Simulation summary

formula	case	functional	remark	segregation energy ΔE_seg from a bulk Rh substitutional site (negative if bound) [eV]
magnesium impurity at the CSL Σ5 (210)[001] symmetric tilt boundary in fcc rhodium	one Rh atom replaced by solute per 0.81 nm² of GB, 3.7 Å from the boundary plane	r²SCAN	this method missed its lab check	-0.07